Compound & Space group & Theory & Bulk modulus K [GPa] \\
\hline
CoNi$_3$Sc$_2$Si$_4$ & P$\bar{4}$m2, #115 & r²SCAN & 158 \\
Mo$_2$PdRu & I4/mmm, #139 & r²SCAN & 278 \\
Ga$_4$Pd$_5$Sr$_2$ & Fmmm, #69 & r²SCAN & 88 \\
PrCo12B6 & R-3m & r²SCAN & 212 \\
Y8Sn3BiTe4 & R-3m & r2SCAN+rVV10 & 60 \\
Ba$_2$MgSr$_8$ & C2/m, #12 & r²SCAN & 12 \\
AgGa$_2$Pd$_8$ & C2/m, #12 & r²SCAN & 160 \\
C$_8$H$_{16}$N$_2$O$_{12}$Se$_2$V$_2$ & P$\bar{1}$, #2 & r2SCAN+rVV10 & 26 \\
AgMgZr & P4/nmm, #129 & r²SCAN & 74 \\
Ga$_3$Sc$_2$ & Fdd2, #43 & r²SCAN & 89 \\
F$_6$Mn$_2$Zn & Pnnm, #58 & r2SCAN+U & 57 \\
Cu$_2$RuZn$_8$ & C2/m, #12 & r²SCAN & 127 \\